Computed values

compound	space group	case	method	result
LaTiTeO₆	#163	-	r²SCAN	calculated band gap 0.00 eV
ZrSn2	P6222	-	r²SCAN	wavelength (dip in reflectance) 580 nm; reflectance (dip in reflectance) 53 %
C₂H₈N₄O₄S₂	#2	-	r2SCAN+rVV10	formation energy -0.63 eV per atom
Rb₃Cd₂PdF₉	#164	-	r²SCAN	hole mass (in the ab plane) 1.5 m_e; hole mass (along c) 2.3 m_e
ScFeB₄	#55	57Fe Mössbauer spectrum	r²SCAN	isomer shift against α-iron (Fe) 0.12 mm/s; quadrupole splitting (Fe) 0.54 mm/s; field gradient Vzz (Fe) 3.16 ×10²¹ V/m²; field gradient's asymmetry (Fe) 0.38
NpSb₂O₆	#12	-	r2SCAN+rVV10	nearest neighbours (Np–O) 1.79 Å; nearest neighbours (Sb–O) 1.96 Å
Ca₂SnGeN₄	#31	-	r²SCAN	electrons per atom (filled shells, Ge 4p) 1.2; band centre from the valence band top (filled shells, Ge 4p) -3.40 eV; electrons per atom (filled shells, N 2p) 4.5; band centre from the valence band top (filled shells, N 2p) -1.80 eV
PuMn2	R-3m	-	r²SCAN	mean Bader charge (Pu) 0.60 e; mean Bader charge (Mn) -0.30 e